Q: What does HSE12 give for Al1 O2 Pd1 [R-3m]?
A: The DOS within ~0.2 eV of E_F is 0.067 states/eV per atom.

Task: estimate the EV93 result for C2 Hf2 N1 Zr1 [I4mm].
Answer: DOS within ~0.2 eV of E_F 0.202 states/eV per atom, unscreened plasma energy averaged over polarisation directions 5.546 eV, unscreened plasma energy in the basal plane 5.628 eV, Drude plasma energy ħω_p along the c axis 5.379 eV, ρ × λ (directional average) 13.68 10⁻¹⁶ Ω m² and ρλ figure of merit for basal-plane transport 13.30 10⁻¹⁶ Ω m²

Q: What does r2SCAN give for Ag1 Al3 Cu1 [I4mm]?
A: The DOS within ~0.2 eV of E_F is 0.320 states/eV per atom.

Task: estimate the TM result for D022 VAl3 [I4/mmm] (-1.6% uniaxial strain along [100]).
Answer: DOS within ~0.2 eV of E_F 0.232 states/eV per atom, average electron speed at the Fermi level 2.048 10⁵ m/s, total energy per atom referenced to zero strain 2.277 meV atom⁻¹ and tension-positive uniaxial stress -3.083 GPa

Task: estimate the WC result for IrAlCu2 [P4mm].
Answer: DOS within ~0.2 eV of E_F 0.305 states/eV per atom and average electron speed at the Fermi level 6.111 10⁵ m/s

Task: estimate the OFR2 result for In6 Ir1 [P4/mmm] (+3% biaxial strain in the (110) plane, other dimensions held).
Answer: DOS within ~0.2 eV of E_F 0.503 states/eV per atom

Q: What does EV93 give for Cu1 Hf1 Zn1 [Immm]?
A: The DOS within ~0.2 eV of E_F is 0.742 states/eV per atom.

Task: estimate the LDA result for C15 TaCo2 [Fd-3m].
Answer: DOS within ~0.2 eV of E_F 1.464 states/eV per atom, spin polarisation near the Fermi level -6.68 % and highest spin moment of any atom 0.168 Bohr magnetons

Q: What does LDA (VWN) give for HfIn2 [P4/mmm]?
A: The DOS within ~0.2 eV of E_F is 0.697 states/eV per atom and the average electron speed at the Fermi level is 5.185 10⁵ m/s.

Task: estimate the PBEsol result for Ag2 In1 Sc3 [P4/mmm].
Answer: DOS within ~0.2 eV of E_F 0.873 states/eV per atom, isotropic shear modulus μ (Hill approximation) 34.54 GPa, Young's modulus E in the Hill approximation 91.35 GPa, elastic stiffness coefficient c11 109.9 GPa, elastic stiffness coefficient c12 70.36 GPa and elastic stiffness coefficient c13 76.62 GPa

Task: estimate the PBEsol result for Au1 Ca2 Cu3 [Cm].
Answer: DOS within ~0.2 eV of E_F 0.370 states/eV per atom, isotropic shear modulus μ (Hill approximation) 28.13 GPa, Young's modulus E in the Hill approximation 74.65 GPa, unscreened plasma energy averaged over polarisation directions 4.908 eV, ρ × λ (directional average) 14.56 10⁻¹⁶ Ω m² and Poisson's ratio (Voigt–Reuss–Hill average) 0.327

Q: What does HSE06 give for NbZrMo4 [F-43m]?
A: The DOS within ~0.2 eV of E_F is 0.450 states/eV per atom.

Q: What does PBEsol give for Au4 Cu1 Sn3 [Pmm2]?
A: The DOS within ~0.2 eV of E_F is 0.344 states/eV per atom.

Task: estimate the HSE06 result for Ir1 Sr2 Zn1 [Amm2].
Answer: DOS within ~0.2 eV of E_F 0.413 states/eV per atom and average electron speed at the Fermi level 4.697 10⁵ m/s

Q: What does PBEsol give for Ba2Zn4Al2SiGe [Amm2] (-2.25% uniaxial strain along [001])?
A: The DOS within ~0.2 eV of E_F is 0.377 states/eV per atom, the total energy per atom referenced to zero strain is 2.639 meV atom⁻¹ and the tension-positive uniaxial stress is -1.753 GPa.

Q: What does HSE06 give for Ca1 F6 K2 Na1 [Fm-3m] (at 6 GPa)?
A: The DOS within ~0.2 eV of E_F is 1.065 states/eV per atom.

Q: What does r2SCAN give for Mg2 S5 Sn3 [R-3m]?
A: The DOS within ~0.2 eV of E_F is 0.046 states/eV per atom.

Task: estimate the PBEsol result for omega-Nb [P6/mmm] (+3% uniaxial strain along [1-100]).
Answer: DOS within ~0.2 eV of E_F 0.958 states/eV per atom, average electron speed at the Fermi level 4.466 10⁵ m/s, total energy per atom referenced to zero strain 7.737 meV atom⁻¹ and tension-positive uniaxial stress 4.749 GPa

Task: estimate the LDA result for Mo1 Ni1 [P4/mmm].
Answer: DOS within ~0.2 eV of E_F 1.113 states/eV per atom, average electron speed at the Fermi level 3.932 10⁵ m/s, isotropic shear modulus μ (Hill approximation) 100.8 GPa, Young's modulus E in the Hill approximation 269.9 GPa, elastic stiffness coefficient c11 480.2 GPa and elastic stiffness coefficient c12 131.4 GPa

Q: What does r2SCAN give for EuGe2 [I4/mmm]?
A: The DOS within ~0.2 eV of E_F is 1.465 states/eV per atom, the average electron speed at the Fermi level is 1.861 10⁵ m/s, the spin polarisation near the Fermi level is 69.70 % and the highest spin moment of any atom is 6.716 Bohr magnetons.

Task: estimate the LDA result for TiIrAl5 [P4/mmm].
Answer: DOS within ~0.2 eV of E_F 0.438 states/eV per atom

Q: What does rVV10 give for Pt1 S1 Sn1 Te3 [P3m1] (-1% uniaxial strain along [11-20])?
A: The DOS within ~0.2 eV of E_F is 0.517 states/eV per atom, the total energy per atom referenced to zero strain is 0.397 meV atom⁻¹ and the tension-positive uniaxial stress is -0.542 GPa.

Task: estimate the TM result for InCuSb2 [Cmmm].
Answer: DOS within ~0.2 eV of E_F 0.455 states/eV per atom

Q: What does r2SCAN give for Ag1 Au2 In2 Sn1 [P-4m2] (-0.75% biaxial strain in the (001) plane)?
A: The DOS within ~0.2 eV of E_F is 0.334 states/eV per atom and the direction-averaged in-plane stress σ_ip (positive for tension) is -0.309 GPa.